Simulation summary

SCAN+rVV10 run on InGa4Al3N8 (Pm), neutral Ga vacancy (site 4 of 4), 64-atom cell finished: total spin moment ms of the cell = 3.001 μ_B, max. atomic spin moment ms = 0.567 μ_B
PBEsol run on triclinic Ag2 Ga1 In1 Se1 Te3 (P1) finished: aggregate shear-wave velocity VS = 1.637 km s⁻¹, elastic Debye temperature θD = 176.6 K
PBEsol run on Al1 Ga3 Zr3, film, in (100) orientation,, ~10 Å thick, indexed on the ordered crystal's axes, outermost Al replaced by In finished: work function Φ = 3.88 eV
r2SCAN+D3(BJ) run on rhombohedral Se6 V1 Zr2 (R-3) finished: net magnetic moment μ = 0.12 μB per atom
PET-MAD-S 1.6 (machine-learned potential) run on VZn2CdGa3 (C2/m) finished: elastic Debye temperature θD = 332.3 K
mBEEF run on Ta4NiPt (I422) finished: cell volume per atom = 16.0 Å3/atom
HISS run on CaPtGe (Imm2) finished: average DOS within approximately ±0.4 eV of the Fermi level = 0.285 states/eV per atom
OFR2 run on Ti3C2O (C2/m), Sn substituting for Ti (site 1 of 2), 1 in 18 (remark: doubtful: it includes the strain energy of another functional's geometry) finished: substitutional energy = 6.06 eV